According to r2SCAN, orthorhombic NaInSe (sodium indium selenide) (No. 63) has a magnetization M of 0.00 μB per atom. At the r2SCAN+rVV10 level, orthorhombic Ag2MoO4 (silver molybdenum oxide) (No. 63) shows a magnetization M of 0.00 μB per atom.